Calculated properties

According to DFT-PBE, the (100) rutile SnO<sub>2</sub> surface (9.6 Å film) has a mean distance to the nearest neighbour of 2.051 Å, a distance between the film's outermost nuclei of 9.384 Å and a shortest distance between two atoms of 2.021 Å.

According to DFT-PBEsol, the (001) NaCl-type BaSe surface (16.4 Å film) has a mean distance to the nearest neighbour of 3.244 Å, a distance between the film's outermost nuclei of 13.09 Å and a shortest distance between two atoms of 3.215 Å.

At the DFT-PBEsol level, the (100) monoclinic ordered CoGe<sub>0.5</sub>Si<sub>0.5</sub> surface (space group P2<sub>1</sub>) (13.4 Å film) shows a mean distance to the nearest neighbour of 2.321 Å, a distance between the film's outermost nuclei of 12.17 Å and a shortest distance between two atoms of 2.267 Å.

According to DFT-PBE, the (11-20) surface of KScSTe (space group R3m) (4.1 Å film) has a mean distance to the nearest neighbour of 2.731 Å, a distance between the film's outermost nuclei of 2.927 Å and a shortest distance between two atoms of 2.438 Å.

According to DFT (LDA), the (10-10) hexagonal Al1 In1 S3 surface (space group P6<sub>3</sub>/mmc) (10.2 Å film) has a mean distance to the nearest neighbour of 2.376 Å, a distance between the film's outermost nuclei of 9.261 Å and a shortest distance between two atoms of 2.222 Å.

At the DFT-PBEsol level, the (110) surface of HfTiRuCu (space group P4mm) (8.8 Å film) shows a mean distance to the nearest neighbour of 2.579 Å, a distance between the film's outermost nuclei of 6.847 Å and a shortest distance between two atoms of 2.519 Å.

At the DFT-PBEsol level, the (100) tetragonal As2 Ru2 Sr1 surface (space group I4/mmm) (8.3 Å film) shows a mean distance to the nearest neighbour of 2.560 Å, a distance between the film's outermost nuclei of 6.484 Å and a shortest distance between two atoms of 2.361 Å.

At the r²SCAN+rVV10 level, a nanosheet of CdI2-type FeBr<sub>2</sub> (space group P-3m1) (2 layers) shows a mean distance to the nearest neighbour of 2.605 Å, a height between the outermost atoms of 9.236 Å and a mean spacing of the layers of 6.255 Å.

At the DFT-PBE level, the (001) surface of TaB (space group Fm-3m) (18.4 Å film) shows a mean distance to the nearest neighbour of 2.273 Å, a distance between the film's outermost nuclei of 16.37 Å and a shortest distance between two atoms of 2.212 Å.

According to DFT-PBEsol, the (001) orthorhombic Ag1 Au2 Sn1 surface (space group Cmcm) (7.4 Å film) has a mean distance to the nearest neighbour of 2.867 Å, a distance between the film's outermost nuclei of 5.149 Å and a shortest distance between two atoms of 2.810 Å.

According to DFT-PBEsol, a (11-20) thin film of Au1 Pd1 (about 7 Å thick ({110} on the underlying cubic axes), with Ag for the outermost Pd) has a mean distance to the nearest neighbour of 2.783 Å, a height between the outermost atoms of 5.679 Å and a distance from a replaced site to the nearest atom of the rest of the film of 2.779 Å.

At the DFT-PBEsol level, a nanosheet of Cr1 Sn1 Te3 shows a mean distance to the nearest neighbour of 2.733 Å, a height between the outermost atoms of 3.426 Å, a lattice constant a of 6.948 Å and a mean distance from Sn to its 4 nearest neighbours of 2.769 Å.

According to DFT-PBE, the (110) Al1 As1 surface (6.1 Å film) has a mean distance to the nearest neighbour of 2.466 Å, a distance between the film's outermost nuclei of 4.503 Å and a shortest distance between two atoms of 2.451 Å.

At the DFT-PBEsol level, the (101) tetragonal Al3 Cu2 surface (space group I4/mmm) (5.4 Å film) shows a mean distance to the nearest neighbour of 2.486 Å, a distance between the film's outermost nuclei of 4.355 Å and a shortest distance between two atoms of 2.436 Å.

According to DFT-r2SCAN, the (11-20) surface of HgZnSeTe (space group P3m1) (8.6 Å film) has a mean distance to the nearest neighbour of 2.514 Å, a distance between the film's outermost nuclei of 6.880 Å and a shortest distance between two atoms of 2.374 Å.

At the DFT-PBEsol level, the (010) surface of PbSi2Ge3 (space group Imm2) (6.1 Å film) shows a mean distance to the nearest neighbour of 2.474 Å, a distance between the film's outermost nuclei of 5.129 Å and a shortest distance between two atoms of 2.369 Å.

According to DFT-PBEsol, a nanosheet of S5 Se1 Ta3 has a mean distance to the nearest neighbour of 2.469 Å, a height between the outermost atoms of 3.232 Å, a lattice constant a of 5.795 Å, a mean distance from S to its 3 nearest neighbours of 2.459 Å and a mean distance from Se to its 3 nearest neighbours of 2.591 Å.

At the DFT-PBE level, the (110) tetragonal Co1 Ru1 Ta1 Ti1 surface (space group P4mm) (6.5 Å film) shows a mean distance to the nearest neighbour of 2.584 Å, a distance between the film's outermost nuclei of 4.431 Å and a shortest distance between two atoms of 2.449 Å.

At the DFT-PBE level, the (001) monoclinic Ge1 O2 surface (space group C2/m) (19.2 Å film) shows a mean distance to the nearest neighbour of 1.819 Å, a distance between the film's outermost nuclei of 17.79 Å and a shortest distance between two atoms of 1.724 Å.

According to DFT-PBEsol, the (001) rock-salt SnSe surface (space group Fm-3m) (11.9 Å film) has a mean distance to the nearest neighbour of 2.754 Å, a distance between the film's outermost nuclei of 8.816 Å and a shortest distance between two atoms of 2.746 Å.

According to DFT-PBE, the (10-10) hexagonal I1 Li1 surface (space group P6<sub>3</sub>mc) (11.9 Å film) has a mean distance to the nearest neighbour of 2.721 Å, a distance between the film's outermost nuclei of 9.512 Å and a shortest distance between two atoms of 2.643 Å.

According to DFT-PBEsol, the (11-20) trigonal Pt1 Se1 Te1 surface (space group P3m1) (3.9 Å film) has a mean distance to the nearest neighbour of 2.429 Å, a distance between the film's outermost nuclei of 2.942 Å and a shortest distance between two atoms of 2.356 Å.

At the PBE+D3(BJ) level, a sheet of TiOBr (space group Pmmn) (2 layers) shows a mean distance to the nearest neighbour of 2.179 Å, a height between the outermost atoms of 13.25 Å and a mean spacing of the layers of 7.991 Å.

According to DFT-PBE, the (001) surface of Ta2NbGe6 (space group C222) (13.6 Å film) has a mean distance to the nearest neighbour of 2.621 Å, a distance between the film's outermost nuclei of 11.81 Å and a shortest distance between two atoms of 2.573 Å.